{"compound": "N-doped tetragonal (P42/nmc) HfO2 with N on 3.12% of anion sites and charge-compensating O vacancies on 1.56% of O sites", "system": "lattice-matched to the (111) plane of the polar phase at +2% biaxial strain, in its own lowest-energy orientation, Hf32O61N2 supercell", "method": "r2SCAN+rVV10", "remark": "the tetragonal cell is distorted, and is tetragonal only on average", "effective coordination number of Hf": 6.6, "average bond length of Hf [Å]": 2.136, "effective coordination number of O": 3.4, "average bond length of O [Å]": 2.137, "effective coordination number of N": 3.8, "average bond length of N [Å]": 2.153}
{"compound": "monoclinic (P21/c) Hf0.5Zr0.5O2", "system": "clamped to the polar phase's (101) plane at +3% biaxial strain, in its own lowest orientation, one quasi-random Hf16Zr16O64 cell", "method": "r2SCAN+rVV10", "effective coordination number of Hf": 6.7, "average bond length of Hf [Å]": 2.117, "effective coordination number of Zr": 6.7, "average bond length of Zr [Å]": 2.128, "effective coordination number of O": 3.4, "average bond length of O [Å]": 2.120}